First-principles data

W2Mo2SSe7 [No. 156], (0001) plane strained biaxially by -1.5%, remaining dimensions unchanged / PBE+D3(BJ) / harmonic average of the effective mass of holes over crystal directions 1.115 m_e / strain energy 7.034 meV/atom / avg. in-plane stress (+ = tension) -3.835 GPa
Zn2Ga3AlO8 [R-3m], -1.5% biaxial strain in the (0001) plane / DFT (PBEsol) / harmonic average of the effective mass of holes over crystal directions 1.899 m_e / strain energy 6.078 meV/atom / avg. in-plane stress (+ = tension) -6.197 GPa
Pb2TiSnO6 [No. 87] / r2SCAN+rVV10 (remark: doubtful) / harmonic average of the effective mass of holes over crystal directions 0.938 m_e
Cu2HgSiTe4 [No. 39] / r2SCAN meta-GGA / harmonic average of the effective mass of holes over crystal directions 0.147 m_e / energy difference ΔE with respect to the I-42m ordered configuration 23.76 meV/atom
ZnPtF6 [R-3] / WC / harmonic average of the effective mass of holes over crystal directions 3.334 m_e
KScZr2O6 [Amm2] / DFT (PBE) / harmonic average of the effective mass of holes over crystal directions 1.880 m_e
InGa2Al2N5 [Cm] / DFT (PBE) (remark: doubtful) / harmonic average of the effective mass of holes over crystal directions 1.081 m_e
MoSSe [No. 186], +1.6% [1-100] uniaxial strain / TASK / harmonic average of the effective mass of holes over crystal directions 0.706 m_e
defect chalcopyrite cadmium indium telluride, -0.8% [001] uniaxial strain / DFT-LDA / harmonic average of the effective mass of holes over crystal directions 0.151 m_e
barium fluoride [No. 62], in the PbF2 lattice / DFT (PBE) (remark: doubtful) / harmonic average of the effective mass of holes over crystal directions 2.086 m_e
CdZnSe2 [No. 156] / DFT (PBEsol) / harmonic average of the effective mass of holes over crystal directions 0.195 m_e / shear modulus (VRH average) 19.66 GPa / polycrystalline Young's modulus (Hill) 52.85 GPa / single-crystal elastic constant C11 80.92 GPa / single-crystal elastic constant C12 44.14 GPa
GeBi2Sb2Te7 [P-3m1], -1.5% uniaxial strain along [11-20] / rev-vdW-DF2 (remark: doubtful: the gap is so narrow that the bands may be inverted) / harmonic average of the effective mass of holes over crystal directions 0.046 m_e
PbBi2TiO6 [No. 146], (0001) plane strained biaxially by +2%, remaining dimensions unchanged / DFT-LDA / harmonic average of the effective mass of holes over crystal directions 1.016 m_e
Ga6P4SbAs [Pm], -1.2% biaxial strain in the (001) plane / DFT (PBEsol) / harmonic average of the effective mass of holes over crystal directions 0.166 m_e / strain energy 3.662 meV/atom / avg. in-plane stress (+ = tension) -2.154 GPa
Al2PAs [R3m] / DFT (PBE) / harmonic average of the effective mass of holes over crystal directions 0.277 m_e / shear modulus (VRH average) 43.31 GPa / polycrystalline Young's modulus (Hill) 108.9 GPa / single-crystal elastic constant C11 140.3 GPa / single-crystal elastic constant C12 46.07 GPa
Sn5GeSi4 [No. 44], biaxially strained by -1% in the (001) plane / DFT-LDA (remark: doubtful: the gap is so narrow that the bands may be inverted) / harmonic average of the effective mass of holes over crystal directions 0.068 m_e
InScO3 [No. 156] / DFT (PBE) (remark: doubtful) / harmonic average of the effective mass of holes over crystal directions 1.305 m_e
Cd2ZnSeTe2 [No. 156] / MS2 / harmonic average of the effective mass of holes over crystal directions 0.229 m_e
SnPbBr4 [No. 10], strained +5.4% in shear between [010] and [001] / rev-vdW-DF2 (remark: doubtful) / harmonic average of the effective mass of holes over crystal directions 0.930 m_e
calcite-type scandium borate, strained +3.6% in shear between [0001] and [1-100] / SCAN (remark: doubtful) / harmonic average of the effective mass of holes over crystal directions 1.789 m_e
Sc4HfGeSi2O14 [No. 8] / r2SCAN meta-GGA (remark: doubtful) / harmonic average of the effective mass of holes over crystal directions 4.291 m_e
Ga4Te2SeS [No. 156] / PBE+D3(BJ) / harmonic average of the effective mass of holes over crystal directions 0.281 m_e
InAl2GaPAs3 [Pm] / MS2 (remark: doubtful) / harmonic average of the effective mass of holes over crystal directions 0.232 m_e
Rb2SeCl3I3 [No. 160] / DFT (PBEsol) / harmonic average of the effective mass of holes over crystal directions 0.870 m_e